Computed values

RbLiCl2 (space group P4/nmm), neutral Li interstitial, 32-atom cell | r²SCAN | theoretical largest gap near E$_{F}$: 5.470 eV | theoretical gap between the highest occupied and lowest unoccupied levels: 0.000 eV
chalcopyrite zinc tin diphosphide (space group No. 122), Ag substituting for Zn (Ag$_\text{Zn}$), 1 in 8 | r²SCAN | theoretical largest gap near E$_{F}$: 0.997 eV | theoretical gap between the highest occupied and lowest unoccupied levels: 0.000 eV; vs expt.: undoped ZnSnP2 (I-42d): band gap 1.66 eV